Simulation summary

Within r2SCAN+D3(BJ), chalcopyrite Ga₀.₅Al₀.₅As (remark: doubtful: it includes the strain energy of another functional's geometry) is found to have an energy relative to the R3m phase of 0.29 meV/atom.